Simulation summary

compound, symmetry, case, method, remark, result
free pair of neutral nickel and hafnium atoms, -, "lowest electronic state found, spin-unrestricted", scalar-relativistic MP2, unlike r2SCAN's, number of unpaired electrons (n_α − n_β) at r = 1.6 Å 0.00; number of unpaired electrons (n_α − n_β) at r = 1.8 Å 0.00
Ca1 Ge1, Cmcm, "r2SCAN structure, axes c < a < b", HSE06 + Boltzmann transport with a constant mean free path, the same calculation in r2SCAN missed its lab check; the mean Hall coefficient's sign depends on the scattering that is assumed; so anisotropic that a polycrystal's value can lie far from the mean, "ordinary R_H at 295 K (H ∥ a, low-field limit, negative if electron-like) -12.7 ×10⁻¹⁰ m³/C; weak-field ordinary Hall coefficient at 295 K with the magnetic field along the b axis 5.55 ×10⁻¹⁰ m³/C; R_H (ordinary, B → 0, B ∥ c, T = 295 K, negative if electron-like) -3.24 ×10⁻¹⁰ m³/C; directionally averaged low-field Hall coefficient R_0 at T = 295 K -3.47 ×10⁻¹⁰ m³/C"